Calculated properties

Compound	System	Method	Remark	Outward translational energy of desorbed Al2Cl4 (estimated, 5.005 eV recoil) [eV]	Outward translational energy of desorbed Al2Cl4 (estimated, 6.723 eV recoil) [eV]	Outward translational energy of desorbed Al2Cl4 (estimated, 7.427 eV recoil) [eV]
Cl/Al(111) at a coverage of 4.8 atoms/nm²	recoil ejection of AlCl from the surface, kick along the outward normal to the group fragment of 1 Al and 1 Cl as a whole with ligands that it shared with its neighbours, which has 9 Al-Al and 1 Cl-Al bonds to the surface and whose Al lies 5.60 Å below the highest atom, 0.83 nm² cell at 0 K	r2SCAN molecular dynamics	not checked against measurements	0.06	0.89	1.13